First-principles data

Compound  Space group  System  Theory  Remark  Result
shorted metal-ferroelectric-metal structure of Pca2_1 Hf0.5Zr0.5O2(001) with Mo(110) as top and bottom electrodes  -  8 cation layers thick, ordered alloy, bcc Mo strained to match the film, abrupt single-domain model, polarization referenced to cubic fluorite, top interface with all outermost cations replaced by Al and 1/2 O removed per outermost cation, polarization pointing toward that interface  PBEsol on r2SCAN+rVV10 geometries  the same calculation in HSE06 missed its lab check  electron injection barrier at the electrode from which the polarization points away 1.32 eV; electron barrier Φe at the interface with positive bound polarization charge 0.78 eV; Schottky barrier for holes ΦBp (P away from the contact) 2.70 eV; p-type SBH (polarization into the interface) 3.24 eV
amorphous In-Zn oxide (In:Zn = 1:1)  -  In atom (bonded to 6 O at 2.15 to 2.31 Å), defect-free, quenched sample 4  r2SCAN with semicore states  such values missed their lab check, which had only other elements; a learned potential made the glass  ¹¹⁵In NMR quadrupolar coupling parameter C_Q 116 MHz
the reaction CoCp(CO)2* + H* → Co(CO)2* + CpH* on Si-terminated CoSi2(111)  -  -  harmonic transition-state theory on optB88-vdW//rev-vdW-DF2  the same calculation in rev-vdW-DF2 missed its lab check on barriers; DFT didn't follow the whole path  lg(kf/s⁻¹) at 200 °C, site-normalised, unit coverages -0.4; lg(kf/s⁻¹) at 300 °C, site-normalised, unit coverages 1.9; lg(kf/s⁻¹) at 400 °C, site-normalised, unit coverages 3.6; log10 kb (s⁻¹ per site, unit coverages) at 300 °C -4.3
exchange reaction GaF3(g) + SiH2Cl2(g) → GaClF2(g) + SiH2ClF(g)  -  -  ωB97M-V//ωB97X-D3(BJ)  not checked against measurements  reaction enthalpy ΔHr (298 K) -79.1 kJ/mol; Gibbs free energy change for the reaction at 100 °C and 1 bar -84.2 kJ/mol; Gibbs free energy change for the reaction at 200 °C and 1 bar -85.5 kJ/mol; Gibbs free energy change for the reaction at 300 °C and 1 bar -86.8 kJ/mol; Gibbs free energy change for the reaction at 400 °C and 1 bar -88.0 kJ/mol
non-crystalline In–Ga–Zn oxide with [In]:[Ga]:[Zn] = 1:3:2  -  Ga atom (bonded to 4 O; 3.98 Å from the defect) at interstitial H (charge +1; as a hydroxyl; nearest metals Ga at 2.3 Å, Zn at 2.4 Å, Zn at 2.7 Å, Zn at 2.7 Å and Ga at 3.2 Å)  HSE06 on r2SCAN geometries  such values missed their lab check; a learned potential made the glass  ⁷¹Ga NMR quadrupolar coupling parameter C_Q 31.8 MHz
bare ruthenium(0001)  -  reaction Ru(EtCp)2 → C14H17Ru* + H* (by C-H scission; Ru(EtCp)2 = bis(ethylcyclopentadienyl)ruthenium) at a full inhibitor layer of butylphosphonic acid (bound by BuPO3H2 → PC4H10O3* + ½ H2; 5.7 per nm²), in-plane cell area 1.57 nm², pressure of the gas 10 Pa  transition-state theory on rev-vdW-DF2//r2SCAN+rVV10  not checked against measurements; a structure isn't fully relaxed; a surface atom is drawn up, over an unknown barrier; from a constrained structure, not a true saddle; the reference layer relaxed to a lower form; with estimated vibrations  log10 of the surface reaction rate constant relative to the adsorbed state, k in s⁻¹, T = 250 °C -64.8
hydrolytic cleavage of the Si-Si bond of Si(OH)3-SiH3 in liquid water (cluster model for Si)  -  associative pathway in pure water, 2 extra explicit H2O  DLPNO-CCSD(T)/CBS//B3LYP-D4 plus ωB97M-V/SMD solvation  this method missed its lab check; a structure keeps a stray imaginary mode  INT3 free energy at 25 °C referenced to infinitely separated reactants (after bond scission, with a new group on the reaction center) 102.5 kJ/mol
α-quartz silica  -  (Sn_Si + O_i) complex, charge +1, spin 1/2, about C1 symmetry, nucleus: Si with 4 O at 1.60 to 1.62 Å, 3.5 Å from the atom with the most spin  hybrid DFT (HSE06)  the isotropic part lacks core polarization  ²⁹Si isotropic hyperfine coupling constant 0.61 MHz; ²⁹Si anisotropic HFCC A_aniso (A∥ = A_iso + 2A_aniso) -0.30 MHz
reaction Cu(CF3C(O)CC(CF3)O)(vtms)* → Cu(vtms)* + CF3C(O)CC(CF3)O* on Cu(111)  -  vtms: vinyltrimethylsilane, SiC5H12  harmonic transition-state theory on RPBE//rev-vdW-DF2  no saddle was found on the path  log10 of the forward rate constant in s⁻¹ at 200 °C 13.0; log10 of the forward rate constant in s⁻¹ at 300 °C 13.1; log10 of the forward rate constant in s⁻¹ at 400 °C 13.1
the gas-phase dissociative ionization e⁻ + NbF5(CO) → NbF5⁺ + CO + 2 e⁻  -  -  r2SCAN-D4//ωB97X-D3(BJ)  not checked against measurements  thermochemical threshold at 0 K 13.55 eV
the gas-phase reaction Al(CH3)2Cp → Al(CH3) + cyclo[CH(CH3)CHCHCHCH]  -  -  PBE0-D3(BJ)  -  magnitude of the imaginary frequency at the transition state 743 cm⁻¹; shortest Al-C distance in the transition state (breaking bond) 2.020 Å; longest Al-C distance in the transition state (breaking bond) 2.171 Å; forming C–C bond length in the transition state 2.042 Å
ZrN  Fm-3m  Ni migration by the vacancy mechanism, on Zr's site, paired with a vacancy of Zr  optB86b-vdW on r2SCAN geometries  not checked against measurements; activation energies built on it missed their lab check  migration energy for three-dimensional diffusion 2.66 eV; energy of the highest solute–vacancy exchange transition state above the lowest-energy solute–vacancy pair 2.66 eV
polar orthorhombic (Pca21) ZrO2 with Te on 6.25% of the cation sites  -  stress-free, one quasi-random Zr30Te2O64 cell, uniform polarization reversal with the polar and spacer layers swapping roles  DFT-PBEsol  the same calculation in r2SCAN+rVV10 missed its lab check; the saddle didn't fully converge; another path to the same state is lower; real films switch at far lower fields  intrinsic coercive field from the maximum slope of the switching path, forward 15.9 MV/cm; backward-switching intrinsic Ec, from the steepest gradient of the energy–polarization path 16.0 MV/cm
reaction Mo((CH3)3CN)2(CH3)Cl* → Mo((CH3)3CN)2Cl* + CH3* on Mo(110)  -  -  optB88-vdW//rev-vdW-DF2  the same calculation in rev-vdW-DF2 missed its lab check; a ligand is bound by another atom than usual; further bonds break past the saddle  activation energy (Ea) relative to the adsorbed reactant state 0.17 eV
interstitial O at the coincidence interface of C54 TiSi2(001) with Ru(0001)  -  area per solute atom 0.79 nm², surface unit cell ratio 1:3, rotation angle 29.9°, Ru strain 2% and 1.4%, axis convention a < b < c  RPBE  not checked against measurements; an idealized interface, with no sites tried inside the Ru  lowest segregation energy relative to an interstitial site in bulk TiSi2 (negative = favored) -0.55 eV
monoclinic P21/c Hf0.5Zr0.5O2 with 6.25% cation-site Lu doping and 1.56% of O sites vacant for charge compensation  -  unstressed, disorder represented by a single Hf15Zr15Lu2O63 quasirandom cell  DFT-PBEsol  not checked against measurements  short lattice constant of the pseudocubic cell 5.133 Å; intermediate axis length of the pseudocubic unit cell 5.192 Å; longest pseudocubic lattice constant 5.299 Å